DFT results

Compound, Case, Functional, Remark, Result
Pca2_1 HfO2 (111) slab in vacuum (8 cation layers), "polar direction c, 45 Å² surface cell with 1 F⁻ attached to the positive face and 1 O exchanged for F on the negative face", r²SCAN+rVV10, not checked against measurements, ⟨q_Bader⟩ of cations in cation layer 1 (numbered from the surface that P points to) 2.65 e; ⟨q_Bader⟩ of cations in cation layer 2 (numbered from the surface that P points to) 2.66 e; ⟨q_Bader⟩ of cations in cation layer 3 (numbered from the surface that P points to) 2.66 e; ⟨q_Bader⟩ of cations in cation layer 4 (numbered from the surface that P points to) 2.66 e; ⟨q_Bader⟩ of cations in cation layer 5 (numbered from the surface that P points to) 2.66 e; ⟨q_Bader⟩ of cations in cation layer 6 (numbered from the surface that P points to) 2.66 e
α-cristobalite SiO2(101) with single silanols (one OH per surface Si) at 4.9 per nm², "reaction O-Hf(C5H5)(NMe2)2* + NH3 → O-Hf(NH2)(NMe2)2* + CpH (co-reactant's ligand exchange; following O-H* + HfCp(NMe2)3 → O-Hf(C5H5)(NMe2)2* + HNMe2; the grafted Hf is bonded to one O of the surface), lateral cell area of 1.63 nm²", ωB97M-V//r²SCAN+rVV10, not checked against measurements, "pre-reaction adsorption energy, negative when bound -0.67 eV; E(separated products) − E(separated reactants) 0.98 eV; reaction energy at the most stable site found, from separated reactants to separated products 0.81 eV; reaction energy from separated reactants to adsorbed products, before desorption 0.43 eV; energy needed to release the adsorbed product into the gas phase 0.54 eV"
C diffusing along the Rh(111)/TiN(111) CSL interface (Ti termination), "periodic interface cell with 16:13 surface cells, 13.9° between the lattices, TiN strain -0.4% × -0.4%", DFT (r2SCAN), this method missed its lab check; an idealized interface, "relative energy of interstitial C, referenced to the most stable C state there 0.00 eV"
amorphous In-Zn oxide (In:Zn = 1:2), "O atom (neighbours Zn at 1.92 Å (which has 4 O), Zn at 1.99 Å (4 O), Zn at 2.11 Å (4 O), In at 2.12 Å (4 O); 2.94 Å from the defect) at an O vacancy (charge +1; the missing O was bonded to 1 In and 3 Zn; nearest metals In at 2.2 Å, Zn at 2.4 Å, Zn at 2.5 Å, Zn at 2.6 Å and Zn at 3.3 Å)", DFT (r2SCAN), a learned potential made the glass; the structure isn't a minimum in HSE06; it may ionize in a larger cell; this form is never the stable one in HSE06, local s spin magnetization inside the PAW sphere 0.007 electrons; p-orbital spin population in the atom's PAW sphere 0.074 electrons